First-principles data

Cu3SiTe4 in I-42m / r2SCAN meta-GGA (remark: with most of the surface rearranged) / crystal elongation from the Wulff construction 1 / flatness of the equilibrium crystal shape 1.12 / Wulff-averaged surface energy 0.419 J/m² / formation energy of a 5 nm nanoparticle -0.050 eV/atom / sphericity of the Wulff shape 0.94
Sb3AsTe3 in R-3m / HSE06 hybrid DFT (remark: without spin-orbit coupling) / calculated energy band gap 0.00 eV
Bi2Pb4S7 in Cmcm / HSE06 hybrid DFT / calculated minimum direct energy gap 1.08 eV
Al3Zr5N(21-30) surface in P63/mcm / r2SCAN meta-GGA / work function Φ 4.46 eV
MnPd2 in Pnma, (210) surface / r2SCAN meta-GGA / surface energy 1.53 J/m²
Pd4Pt5Al4 in I4/m, (100) surface, slab: large / r2SCAN meta-GGA / DFT-r2SCAN adsorption energy of atomic fluorine -1.058 eV
Al5Mn2Sc(001) surface in I4/mmm / r2SCAN meta-GGA / DFT-r2SCAN adsorption energy of atomic fluorine -1.955 eV
wurtzite InSb / r2SCAN+rVV10 / ρ_calc 5.67 g/cm3 / energy relative to competing phases 9 meV atom⁻¹ / crystal binding energy relative to isolated atoms 2.91 eV/atom; vs expt.: InSb (F-43m): density = 5.78 g/cm³ (300 K), cohesive energy = 2.78 eV per atom (enthalpy of atomisation)
InPd5Se(001) surface in P4/mmm / r2SCAN meta-GGA / DFT-r2SCAN adsorption energy of atomic hydrogen -0.81 eV / CO adsorption energy (r2SCAN) -1.791 eV / E_ads(H) − E_ads(CO) (r²SCAN) 0.99 eV
SnIn6Ba in P4/mmm / r2SCAN meta-GGA / B0 40 GPa
Cs2S2 in Immm / r2SCAN+rVV10 / net magnetization 0.00 μ_B/atom
barium tetragermanate-type BaSi4O9 in P321, sulfur interstitial / r2SCAN, against HSE06's band edges / donor energy level below the bottom of the conduction band 4.10 eV / acceptor ionization energy 4.14 eV / depth ΔE of the deepest defect level from the closer of Ec and Ev 2.36 eV